First-principles data

amorphous oxide with a metal composition of In:Ga:Zn = 1:3:6, O atom (bonded to 1 In, 1 Ga and 2 Zn; 2.92 Å from the defect) at an O vacancy holding one H (charge -1; as H on metal; the missing O was bonded to 1 Ga and 3 Zn; nearest metals Ga at 1.8 Å, Zn at 2.0 Å, Zn at 2.0 Å, Zn at 2.6 Å and In at 3.3 Å) by LAK on r²SCAN geometries (remark: such values missed their lab check; a learned potential made the glass; it may ionize in a larger cell; metals trap two of the electrons, and in HSE06 such forms are almost never as stable as charge +1; the sign means little, as η is near 1) → ¹⁷O C_Q 3.18 MHz
gas-phase protolysis TiCpCl3 + CH3OH → Ti(CH3O)CpCl2 + HCl by ωB97X-D3(BJ) → ΔS of reaction at 1 bar and 298 K -30.5 J/(mol K)
Si2N2O (space group Cmc21), Al on Si's site next to Al on Si's site, in its lowest form at each charge by r²SCAN (remark: the supercell may bias an open shell's anisotropy; not checked against measurements) → slope of the defect formation energy versus biaxial strain in the (001) plane (tensile positive) for charge state 0 -179 meV/%, dE_f/dε (uniaxial stress ∥ [100], tensile ε > 0, q = 0) -104 meV/%
non-crystalline In-Zn oxide of metal composition In:Zn = 2:1, Zn atom (bonded to 4 O; to 5 O without the defect; 3.04 Å from the defect) at an O vacancy with one H 3.7 Å away (charge -1; as H on metal; the missing O was bonded to 1 In and 2 Zn; the metals nearest to the vacant site are Zn at 1.7 Å, In at 1.8 Å, Zn at 1.8 Å, Zn at 3.0 Å and In at 3.4 Å) by HSE06 on r²SCAN geometries (remark: such values missed their lab check; a learned potential made the glass; it may ionize in a larger cell; metals trap two of the electrons, and in HSE06 such forms are almost never as stable as charge +1) → ⁶⁷Zn quadrupole coupling C_Q (eQV_zz/h) -29.3 MHz
zinc-blende GeSi (space group F-43m), interstitial O, ordered model, neutral by HSE06 (partly with r²SCAN force constants) + T-matrix (remark: not checked against measurements; from a small supercell, whose images affect the defect strongly; the real, disordered material conducts heat much less well; rough, as an atom is too loosely held to be harmonic) → f_res,min from the phonon scattering phase shifts, sharp or broad resonance 0.97 THz
α-cristobalite SiO2(101) with 4.9 NH2 per nm², surface N atom (bonded to 2 H, and to O of the adsorbate; donating an H bond to N; 0.7 Å above the adsorbate-free surface's top heavy atom) beside reacted O3 (split into H2NO (with NH2 from the slab, with no bond to the surface) and O2 (on Si)), coverage 0.61 per nm² by PBEsol ΔSCF on r²SCAN+rVV10 geometries (remark: its lab check passed, but had no case like this; one of several forms of this termination; the surface is metastable, as it has a lower form; other products may be lower) → binding energy Eb of the nitrogen 1s level with respect to the vacuum level of the surface without adsorbates (calibrated to one measured line) 404.98 eV
amorphous Ga2O3, Ga atom (bonded to 5 O; 3.85 Å from the defect) at an O vacancy (charge +2; the missing O was bonded to 3 Ga; nearest metals Ga at 2.4 Å, Ga at 2.5 Å, Ga at 2.7 Å, Ga at 3.1 Å and Ga at 3.7 Å) by r²SCAN (remark: not checked against measurements; a learned potential made the glass; includes a lasting rearrangement of the glass; without the cell's charged background, about 0.2 eV higher per unit of positive charge; with the core hole its sign may differ) → initial-state Ga 1s binding energy relative to the average for gallium in the defect-free film 0.28 eV, Ga 1s binding energy shift in the initial-state approximation, relative to the same atom without the defect 0.17 eV
the gas-phase dissociative ionization e⁻ + SeCl(OtBu) → SeCl + OtBu⁺ (rearranged) + 2 e⁻ by B2GP-PLYP-D3(BJ)//ωB97X-D3(BJ) (remark: not checked against measurements) → 0 K thermochemical threshold energy 8.26 eV
h-BN (space group P63/mmc), Si atom occupying a B lattice site complexed with a Si atom occupying a B lattice site (SiB–SiB), defect charge 0, lattice constants taken from experiment by r²SCAN (remark: such values missed their lab check) → N 1s EB(defective) − EB(pristine) in the initial-state picture for an atom 3.3 Å from the defect centre -0.83 eV, N 1s EB(defective) − EB(pristine) in the initial-state picture for an atom 3.7 Å from the defect centre -0.82 eV, N 1s EB(defective) − EB(pristine) in the initial-state picture for an atom 3.9 Å from the defect centre -0.92 eV
O1 Zn1, S atom occupying an O lattice site complexed with a Zn-site vacancy (SO–VZn), charge +1, spin 1/2, about C1 symmetry, nucleus: O with 4 Zn at 1.93 to 2.01 Å, 3.7 Å from the atom with the most spin by HSE06 → ¹⁷O HFC principal value Aii (lowest in magnitude) -3.47 MHz, oxygen-17 hyperfine interaction tensor eigenvalue with the middle absolute value -3.53 MHz, oxygen-17 hyperfine interaction tensor eigenvalue farthest from zero -14.2 MHz, core-polarisation term of the isotropic ¹⁷O HFCC 2.92 MHz
V_O with added S near the a-HfO2/a-InGaZnO4 interface, at a depth of 5.7 Å in amorphous HfO2 from interface 1 by TASK (remark: one site in one model; one charge is only metastable; the defect moves or rebonds away from this site; includes a wider rearrangement of the stack; its depth differs with its charge; the same calculation in HSE06 missed its lab check) → defect level (+2/+1) above EV of a-InGaZnO4 2.99 eV
antipolar orthorhombic (Pbca) ZrO2 with La on 6.25% of the cation sites and V on 6.25% of the cation sites, stress-free, one quasi-random Zr28La2V2O64 cell by r²SCAN (remark: not checked against measurements) → pseudocubic short-axis length 5.074 Å, intermediate edge length of the pseudocubic cell 5.128 Å, pseudocubic long-axis length 5.294 Å
amorphous oxide with a metal composition of In:Ga:Zn = 4:1:1, O atom (bonded to 3 In at 2.00 to 2.15 Å), sample 7, generated by quenching, no defect introduced by HSE06 on r²SCAN geometries (remark: such values missed their lab check; a learned potential made the glass) → ¹⁷O C_Q 4.21 MHz
non-crystalline In-Ga oxide of metal composition In:Ga = 3:1, In atom (with a share of the trapped electrons; neighbours O at 2.14, 2.16, 2.33 and 2.48 Å; nearest metal In at 2.90 Å; 4.56 Å from the defect) at interstitial H (charge -1; as a hydroxyl; nearest metals Ga at 2.4 Å, In at 2.4 Å, In at 2.5 Å, In at 2.7 Å and In at 3.5 Å) by LAK on r²SCAN geometries (remark: such values missed their lab check, which had only other elements; a learned potential made the glass; metals trap two of the electrons, and in HSE06 such forms are almost never as stable as charge +1; includes a lasting rearrangement of the glass) → ¹¹⁵In quadrupolar coupling constant C_Q -430 MHz, EFG tensor asymmetry 0.22
LaF3(0001) facet, ligand transfer F* + AlCl(CH3)2 → CH3* + AlFCl(CH3), which hands CH3 to a top La atom (originally bonded to 9 F; already with 1 CH3 in place of as many F), 1.33 nm² slab cell by r²SCAN+rVV10 (remark: not checked against measurements) → E_ads of the reactant prior to reaction (more negative = stronger binding) -1.90 eV, ΔE_rxn (separated reactants → adsorbed products, before desorption) -0.34 eV
HfSiO4 (space group I41/amd), Ge on Hf's site, net spin 1 μB at charge +1 and 0 μB at charge 0 by HSE06 (remark: from an extrapolated curve; such barriers missed their lab check, and real ones can be far lower) → classical hole capture barrier at charge 0 from the configuration coordinate diagram 0.05 eV, ΔEb for h⁺ capture (Marcus), initial charge state 0 0.08 eV
bare monoclinic ZrO2(-111), C atom (bonded to H and 2 C, and to Zr of the surface; one of 3 alike) of intact adsorbed MgCp2, coverage 0.75 per nm² by r²SCAN+rVV10 (remark: partly dissociated, with a bond stretched by over 18%) → bond distance R(C–H) 1.08 Å, shortest C-C bond distance 1.41 Å, longest C–C bond 1.42 Å, d(C–Zr_surf) 2.74 Å, vertical position with respect to the top non-H surface atom prior to adsorption 1.5 Å
calcium-doped ZnO, rocksalt phase, doping level 41.7% of cation sites, σ = 0, single SQS configuration, Zn28Ca20O48 by PBEsol (remark: the same calculation in HSE06 missed its lab check) → theoretical E_gap (counting any defect levels) 1.92 eV
the reaction AlCpCl2* → AlCl2* + (Cp)* on Al/Ru-terminated RuAl(110) by harmonic transition-state theory on r²SCAN+rVV10//rev-vdW-DF2 (remark: the same calculation in rev-vdW-DF2 missed its lab check on barriers; a lower minimum than the products' lies just after the saddle; the slab's lower magnetic state isn't used) → base-10 logarithm of the per-site reverse rate constant in s⁻¹ at 300 °C and unit coverages 9.3
amorphous oxide with a metal composition of In:Ga:Zn = 5:1:3, In atom (bonded to 6 O; 3.36 Å from the defect) at an O vacancy (charge +2; the missing O was bonded to 1 In, 1 Ga and 1 Zn; nearest metals Ga at 1.8 Å, Zn at 2.1 Å, In at 2.4 Å, Zn at 3.3 Å and In at 3.4 Å) by HSE06 on r²SCAN geometries (remark: such values missed their lab check, which had only other elements; a learned potential made the glass) → ¹¹⁵In quadrupolar coupling constant C_Q 218 MHz
amorphous Ga-Zn oxide (Ga:Zn = 1:2), Zn atom (bonded to 5 O; 2.76 Å from the defect) at interstitial H (charge -1; as a hydroxyl; nearest metals Ga at 2.5 Å, Zn at 2.6 Å, Zn at 2.7 Å, Zn at 2.8 Å and Ga at 2.8 Å) by r²SCAN (remark: not checked against measurements; a learned potential made the glass; metals trap two of the electrons, and in HSE06 such forms are almost never as stable as charge +1; without the cell's charged background, about 0.2 eV higher per unit of positive charge; with the core hole its sign may differ) → initial-state Zn 1s binding energy relative to the average for zinc in the defect-free film 0.12 eV, Zn 1s binding energy shift in the initial-state approximation, relative to the same atom without the defect -0.07 eV
Cl-terminated Si(100)-(2×1) (one Cl per dimer atom), etch step Cl2(g) → Cl (on a further Si) + Cl (on a further Si and its neighbour Si), with the surface's Si-Si parted (the first reaction of Cl2 near the C-Si dimer bond of (*Si)2(*SiCl)CCl; C in place of the reacting Si atom), A_cell = 1.18 nm² by r²SCAN+rVV10 (remark: its k-points omit Γ, so the gap may be too wide) → highest occupied level of the slab relative to the vacuum level before reaction -6.22 eV, lowest unoccupied level of the slab relative to the vacuum level before reaction -4.77 eV
clean TiN(100) slab, surface Ti atom (bonded to 5 N, and to I of the adsorbate; 0.1 Å below the adsorbate-free surface's top heavy atom; one of 3 alike) beside reacted SiI4 (split into I3Si (on Ti) and I (on Ti)), surface concentration Γ = 0.86 nm⁻² by RPBE ΔSCF on r²SCAN+rVV10 geometries (remark: its lab check passed, but had no case like this; other products may be lower) → Ti 2p3/2 CLS relative to the substrate component 0.16 eV
zinc blende Al0.75Sc0.25N with Mg on 8.33% of the cation sites and Ti on 8.33% of the cation sites, stress-free, one quasi-random Al28Sc12Ti4Mg4N48 cell by r²SCAN (remark: not checked against measurements) → lattice parameter a 4.542 Å